First-principles data

When a neutral iridium-on-tin antisite (4-fold site) in CaIr2Sn2 (space group No. 129) (30-atom supercell) is calculated with optB86b-vdW, the D(E) averaged from about 0.4 eV below to about 0.4 eV above E_F is 0.528 states/eV per atom.